Compound	Space group	Theory	Result
ZnThN2	P63/mmc	DFT-r2SCAN	energy of formation -1.12 eV per atom
La2AcCd	P4/mmm, tetragonal	r2SCAN+rVV10	density 7.62 g/cm³; cohesive energy 3.53 eV/atom; states at Fermi level 1.18 per eV per atom
CdI2-type HfS2	-	r2SCAN+rVV10	lowest optical vibration at Γ 158 cm⁻¹; highest vibration at Γ, with the longitudinal shift 335 cm⁻¹; mean frequency of the polar vibrations 159 cm⁻¹
Rb4ZnSbCl3	Pmn2_1, orthorhombic	a calculation of effective masses (r2SCAN on HSE06's structure, without spin-orbit coupling)	mean mass of the heavier carrier in r2SCAN 0.29 mₑ
Ga2SiF6	P-3m1, trigonal	r2SCAN+rVV10	density 3.90 g/cm³; energy above competing phases 123 meV/atom; cohesive energy 4.44 eV/atom
InAl4Sb5	Imm2, orthorhombic	r2SCAN+rVV10	net moment 0.00 μB per atom
TlBaLaF6	P-6	DFT-r2SCAN	net moment 0.00 μB per atom
NaCu2SbS4	I-42m, tetragonal	DFT-r2SCAN	calculated band gap 0.55 eV
KLiGeS2	P2_1/m, monoclinic	DFT-r2SCAN	energy of formation -1.09 eV per atom
Na2LiPd3	R-3m, rhombohedral	DFT-r2SCAN	net moment 0.00 μB per atom
Pb2ZnTeO6	R-3	DFT-r2SCAN	energy of formation -1.30 eV per atom
Mg(IO3)2	P2_1, monoclinic	DFT-r2SCAN	energy of formation -0.98 eV per atom